DFT results

DFT (PBE) run on Cu11 Ga6 La2 [R-3m, rhombohedral] finished: density = 7.87 g/cm³, energy above competing phases = 41 meV/atom, cohesive energy = 3.56 eV/atom, states at Fermi level = 0.45 per eV per atom
DFT (r2SCAN) run on As1 Ca2 Te4 Tl1 [Cm, monoclinic] finished: density = 5.60 g/cm³, cohesive energy = 3.24 eV/atom
r2SCAN+rVV10 run on N1 Nb1 O3 Sr2 [Cmcm, orthorhombic] finished: density = 5.34 g/cm³, energy above competing phases = -19 meV/atom, cohesive energy = 6.19 eV/atom
DFT (r2SCAN) run on Ba1 F6 Pu1 [C2, monoclinic] finished: density = 7.20 g/cm³, cohesive energy = 5.36 eV/atom